{"formula": "NbTi₃N₄", "sg": "No. 221", "xc": "r²SCAN", "magnetization M [μB per atom]": 0.00}
{"formula": "InZn₅Cu₅Ni₁₂Te₂", "sg": "No. 123", "case": "(001) surface, no spin", "xc": "r²SCAN", "specific surface energy [J/m^2]": 0.18}
{"formula": "AgNa₇Si₈O₈N₈", "sg": "No. 1", "xc": "r²SCAN+rVV10", "modulus of elasticity in shear [GPa]": 68, "elastic modulus (E) [GPa]": 171}
{"formula": "La₃AsS₂", "sg": "No. 139", "xc": "a learned potential, Reuss's bound at 300 K, on a structure that the potential relaxed and DFT didn't", "MLFF Reuss bound on the bulk modulus at T = 300 K [GPa]": 82.5}